Li<sub>17</sub>Ni<sub>3</sub>Sn<sub>6</sub> (P31m, #157) | PBE | average volume per atom 16.9 A^3/atom